fluorite AmO2 was studied in vdW-DF-cx+U (remark: doubtful), where its density of states within about 0.4 eV of the Fermi level equals 0.539 states/eV per atom and its spin polarisation near the Fermi level equals 100 %.

Within EV93, Fe2IrRh6 (space group C2/m, no. 12) is found to have a magnetic moment of 0.68 μB per atom.

Within LDA, a neutral Ag vacancy (next to 7 Ag, 2 Au and 3 Pd) in PdAuAg4 (space group C2/m, no. 12) (36 atoms/cell) is found to have a density of states within about 0.4 eV of the Fermi level of 0.283 states/eV per atom.

A neutral Ga antisite on the Sn site in In6GaSn2 (space group C2/m, no. 12) (27 atoms/cell) was studied in HSE06, where its density of states within about 0.4 eV of the Fermi level equals 0.411 states/eV per atom.

Within PBEsol, LaPdGeP (space group P4/nmm, no. 129) is found to have a lowest optical phonon at the zone centre (negative if imaginary) of 57.60 cm⁻¹.

Sb-site Mo (site 2 of 2) in hexagonal GeSb4Te7 (space group P-3m1, no. 164) (1-in-12 replacement) was studied in HSE06, where its calculated widest gap near the Fermi level equals 0.525 eV, its calculated gap between filled and empty levels equals 0.525 eV, its net spin moment of the cell equals 3 μB and its largest spin moment on one atom equals 2.436 μB. In the lab, GeSb4Te7 (amorphous) shows an optical gap of 0.5 eV (film, optical transmission).

Within PBEsol, TiAl8 (100) (space group I4/mmm, no. 139) (8.6 Å thick film) is found to have a work function of 4.17 eV.

Within r2SCAN, Cu-site Mg in Ba2Cu2SSe2 (space group C2/m, no. 12) (1-in-8 replacement) is found to have a substitution energy of -0.59 eV.

Mn2Se3 (space group R-3, no. 148) was studied in r2SCAN, where its density of states within about 0.4 eV of the Fermi level equals 0.477 states/eV per atom, its spin polarisation near the Fermi level equals 29.72 % and its largest spin moment on one atom equals 3.684 μB.

PtNi3Si4 (010) (space group P21/m, no. 11) (6.8 Å thick film) was studied in PBEsol, where its density of states within about 0.2 eV of the Fermi level equals 0.443 states/eV per atom.

Cl substituting for S (site 3 of 3) in La3CuSiS7 (space group P63) (1 in 28) was studied in HSE06, where its calculated widest gap near the Fermi level equals 2.597 eV and its calculated gap between filled and empty levels equals 0.000 eV.

Zn3SSeTe (100) (space group Imm2, no. 44) (6.1 Å thick film) was studied in r2SCAN, where its ionization energy equals 5.49 eV.